Simulation summary

monoclinic AlO6ScY2 (C2/m) was studied in DFT-PBEsol (remark: doubtful: the cell and its end members may not have kept one structure), where its mixing enthalpy with respect to Imma YScO3 and Imma YAlO3 equals 13.89 meV/atom.